DFT results

With SOGGA11, we obtain for Mg3Zr3Sc [Cmcm, #63] a volume of 24.3 Å3/atom.

Calculations on Cu3Ta2O8 [P-1, #2] with SevenNet-0 (machine-learned potential) (remark: not the ground state) yield a volume of 12.2 Å3/atom.

With r2SCAN, we obtain for MgLaIrSi2 [I-4m2, #119] a volume of 18.6 Å3/atom.

With r2SCAN, we obtain for GaAl2N3 [P31m] a volume of 10.7 Å3/atom.